DFT results

## tetragonal CoPt2 [#141], NSP calculation
optPBE-vdW results
DOS within ~0.4 eV of EF: 2.008 states/eV per atom

## tetragonal Mg2Pt9Ni [#123]
optB86b-vdW results
DOS within ~0.4 eV of EF: 1.006 states/eV per atom

## tetragonal HfZnPd6 [#123]
HSE03 results
remark: doubtful: the average over energy may be far from the value at the Fermi level itself, and can even change the other way
DOS within ~0.4 eV of EF: 0.477 states/eV per atom

## Ti4Ru2NiAl9 [P4mm], +3% uniaxial strain along [001]
r2SCAN meta-GGA results
DOS within ~0.4 eV of EF: 0.641 states/eV per atom
E_strain: 4.690 meV per atom
stress along the uniaxial loading direction (positive for tension): 3.731 GPa

## Sc3SnO2 [P63/mmc]
r2SCAN meta-GGA results
DOS within ~0.4 eV of EF: 0.459 states/eV per atom
Voigt–Reuss–Hill shear modulus: 80.82 GPa
modulus of elasticity (Hill average): 200.7 GPa
elastic stiffness constant C11: 234.2 GPa
elastic stiffness constant C12: 66.64 GPa
elastic stiffness constant C13: 85.58 GPa

## Nb6Cu7 [R-3m]
optB88-vdW results
DOS within ~0.4 eV of EF: 1.004 states/eV per atom

## orthorhombic NbPd6Cu [#38], (010)-plane biaxial strain: +3%
r²SCAN+SOC results
DOS within ~0.4 eV of EF: 0.693 states/eV per atom

## tetragonal MnFe2Zn [#123]
TASK results
DOS within ~0.4 eV of EF: 0.763 states/eV per atom
spin polarization near the Fermi level: -52.04 %
maximum site-projected spin moment: 3.898 μB

## C4N5Te3 [P-1], at 4.5 GPa
MS-PBEl results
DOS within ~0.4 eV of EF: 0.179 states/eV per atom

## trigonal Co6PtGe4 [#156]
HSE06 hybrid DFT results
remark: doubtful: this method may have relaxed the cell to another structure than the given one
DOS within ~0.4 eV of EF: 0.259 states/eV per atom
spin polarization near the Fermi level: -8.63 %
maximum site-projected spin moment: 1.983 μB

## orthorhombic Sc8In2AlGa [#44], (100)-plane biaxial strain: +4.5%
DFT-LDA results
DOS within ~0.4 eV of EF: 1.193 states/eV per atom

## CrPt6Au [P4/mmm], spins alternating (110) planes
DFT (PBEsol) results
DOS within ~0.4 eV of EF: 1.088 states/eV per atom
maximum site-projected spin moment: 2.265 μB

## tetragonal LaCoNb2O7Br [#123], (001)-plane biaxial strain: +1.5%
TASK results
DOS within ~0.4 eV of EF: 0.246 states/eV per atom
spin polarization near the Fermi level: -95.13 %
maximum site-projected spin moment: 2.694 μB

## tetragonal W3FeCo4 [#139], in the unit cell of Cr3FeCo4
DFT (PBEsol) results
DOS within ~0.4 eV of EF: 0.829 states/eV per atom
Voigt–Reuss–Hill shear modulus: 209.4 GPa
modulus of elasticity (Hill average): 556.5 GPa
maximum site-projected spin moment: 0.383 μB
Poisson's ratio from the Hill-averaged bulk and shear moduli: 0.329

## cubic FeIr3 [#221], +1.6% [001] uniaxial strain, lateral dimensions fixed
DFT-LDA results
DOS within ~0.4 eV of EF: 1.123 states/eV per atom
maximum site-projected spin moment: 2.246 μB

## cubic cobalt(II) oxide (CoO) [#216], FM configuration
DFT (PBEsol) results
DOS within ~0.4 eV of EF: 1.171 states/eV per atom
maximum site-projected spin moment: 1.506 μB
measured: CoO (rock salt, Fm-3m): ordered moment = 3.8 μB (for Co)

## monoclinic In2Al2SeS3 [#8], ordered Cm structure with 40% unlike-atom pairs
vdW-DF-cx results
DOS within ~0.4 eV of EF: 0.082 states/eV per atom

## ZrNbGaC [P3m1]
HSE06 hybrid DFT results
DOS within ~0.4 eV of EF: 0.262 states/eV per atom

## triclinic Cd5S2Se2Te [#1], ordered Cm structure with 47% unlike-atom pairs
HSE06 hybrid DFT results
DOS within ~0.4 eV of EF: 0.056 states/eV per atom

## InB7P6As2 [P3m1]
vdW-DF2 results
DOS within ~0.4 eV of EF: 0.120 states/eV per atom

## tetragonal Sr3Mo2Se7 [#139]
r2SCAN meta-GGA results
DOS within ~0.4 eV of EF: 0.530 states/eV per atom
spin polarization near the Fermi level: 73.52 %
maximum site-projected spin moment: 1.695 μB

## LiAgCu4Ga2S8 [Amm2], -1% biaxial strain in the (010) plane
r2SCAN meta-GGA results
DOS within ~0.4 eV of EF: 0.635 states/eV per atom
E_strain: 1.179 meV per atom
mean in-plane stress (negative in compression): -1.004 GPa

## trigonal TaNbS4 [#164], (0001)-plane biaxial strain: -2%
r2SCAN meta-GGA results
DOS within ~0.4 eV of EF: 0.625 states/eV per atom

## monoclinic In2BiO5 [#15]
DFT (PBEsol) results
DOS within ~0.4 eV of EF: 0.264 states/eV per atom

## Y3GaSe2 [C2/m]
DFT (PBEsol) results
remark: doubtful: it relaxed to a cell whose proportions differ from the given one's by over 8%
DOS within ~0.4 eV of EF: 0.408 states/eV per atom
energy relative to the Immm ordering: 29.00 meV per atom

## trigonal Nb2Sn3S2Se8 [#156]
rev-vdW-DF2 results
DOS within ~0.4 eV of EF: 0.341 states/eV per atom

## monoclinic Cu3AsS4 [#7]
DFT-LDA results
DOS within ~0.4 eV of EF: 0.600 states/eV per atom

## tetragonal Hf4CN [#109]
HSE06 hybrid DFT results
DOS within ~0.4 eV of EF: 0.356 states/eV per atom

## orthorhombic BaCo2GaAs [#67], FM spin arrangement
N12 results
DOS within ~0.4 eV of EF: 0.720 states/eV per atom
spin polarization near the Fermi level: 1.73 %
maximum site-projected spin moment: 0.211 μB

## TaV2Rh3Ni6 [C2/m], +4.5% biaxial strain in the (100) plane
HLE17 results
DOS within ~0.4 eV of EF: 1.035 states/eV per atom

## orthorhombic Ti8SiGeC4S2 [#44]
r2SCAN meta-GGA results
DOS within ~0.4 eV of EF: 0.365 states/eV per atom

## monoclinic Ni4Au2CuAgPb8 [#12], pressure: 1 GPa
DFT (PBEsol) results
DOS within ~0.4 eV of EF: 0.542 states/eV per atom